First-principles data

| Formula | Case | Theory | Remark | Result |
|---|---|---|---|---|
| tetragonal (P42/nmc) phase of Hf$_{0.5}$Zr$_{0.5}$O$_2$ doped with Ba on 3.12% of cation sites, with 1.56% of the O sites vacant for charge compensation | ε$_{xx}$ = ε$_{yy}$ = -3% referred to the polar phase's (001) plane, this phase's own lowest-energy orientation, one SQS realization, Zr$_{16}$Hf$_{15}$BaO$_{63}$ | HSE06 on r²SCAN+rVV10 geometries | not checked against measurements; the tetragonal cell is distorted, and is tetragonal only on average | computed energy gap (counting any defect levels) 5.61 eV |
| a free-standing (001) film of 10 cation layers cut from rutile (P42/mnm) GeO2 | 2×2 cell, with 4 HF taken up on each face per 78 Å² cell | r²SCAN+rVV10 | not checked against measurements; sensitive to the arrangement of H | size of the vacuum-level shift from one face to the other 0.00 eV; Δ(E$_{vac}$ − E$_{VBM}$) relative to the bare film (bulk VBM, mean of the two faces) 0.57 eV |
| Cl on O's site in amorphous In-Ga-Zn oxide (In:Ga:Zn = 4:1:1) | at an O site originally bonded to In at 2.12 Å, In at 2.15 Å, In at 2.17 Å, In at 2.20 Å | DFT (r2SCAN) | a learned potential made the glass; not checked against measurements; one site in one model; includes a lasting rearrangement of the glass | Fermi level, counted upwards from the conduction band minimum, at which the ion takes two electrons and parts into a neutral O vacancy and a distant ion (charge +1) 0.98 eV |
| clean C54-TiSi$_2$(001) slab | Br atom (bonded to Ti of the surface; one of 2 alike) of reacted SiBr4 (split into Br2Si (on Si and Ti) and 2 × Br (on Ti)), coverage 0.64 × 10¹⁴ cm⁻² | PBEsol ΔSCF on r²SCAN+rVV10 geometries | not checked against measurements; the thin slab distorts; the surface is metastable, as it has a lower form; other products may be lower | Br 3d5/2 binding energy shift relative to Br bonded to Si in gas-phase SiBr$_4$ (work function of the adsorbate-free surface added) -4.26 eV |